At the DFT-r2SCAN level, the hydrogen-vacancy pair (H<sub>i</sub>–V<sub>Zr</sub>) in ordered Hf<sub>0.5</sub>Zr<sub>0.5</sub>O<sub>2</sub> (space group #7) (polar orthorhombic phase, Hf and Zr in alternate (001) planes, charge -3, C1 symmetry, atom: the defect's H, with 1 O as neighbours) shows a single-atom (Einstein) wavenumber (stiffest axis, with all other atoms held) of 3604 cm-1, a single-atom (Einstein) wavenumber (middle axis, with all other atoms held) of 804 cm-1 and a single-atom (Einstein) wavenumber (softest axis, with all other atoms held) of 441 cm-1.
At the r2SCAN+rVV10 level, a free-standing (-101) film of 8 cation layers cut from monoclinic (P21/c) ZrO2 (with 1 HCl taken up on each face per 35 Å² cell) (remark: not checked against measurements) shows a change from the bulk in the spacing between cation layers 1 and 2 (counted from the surface, mean of both faces) of -5.3 %, a change from the bulk in the spacing between cation layers 2 and 3 (counted from the surface, mean of both faces) of 3.5 %, a change from the bulk in the spacing between cation layers 3 and 4 (counted from the surface, mean of both faces) of 0.4 % and a change from the bulk in the spacing between cation layers 4 and 5 (counted from the surface, mean of both faces) of 0.1 %.
At the DFT-r2SCAN level, a Zn atom (bonded to 4 O at 1.92 to 2.02 Å) in amorphous In-Ga-Zn-O (In:Ga:Zn = 3:1:2) (defect-free, melt-quenched sample 2) (remark: such values missed their lab check; a learned potential made the glass) shows a quadrupole coupling C_Q of ⁶⁷Zn of 11.1 MHz and a field-gradient asymmetry η of 0.29.
At the transition-state theory on rev-vdW-DF2//r2SCAN+rVV10 level, the reaction HfCp2Cl2 → C10H9Cl2Hf* + H* (by C-H scission; HfCp2Cl2 = dichlorobis(cyclopentadienyl)hafnium) at a full inhibitor layer of (dimethylamino)trimethylsilane (bound by SiMe3(NMe2) → SiC5H14N* + ½ H2; 1.9 per nm²) on bare Ru(0001) (1.57 nm² cell, gas at 10 Pa) (remark: not checked against measurements; an unconfirmed saddle; assumes that the H is carried off; the inhibitors move aside, over an unknown barrier; with estimated vibrations) shows a log10 of the net rate per site in s⁻¹, ignoring competing reactions (150 °C) of 1.3, a log10 of the net rate per site in s⁻¹, ignoring competing reactions (250 °C) of 0.7 and a log10 of the net rate per site in s⁻¹, ignoring competing reactions (350 °C) of 0.3.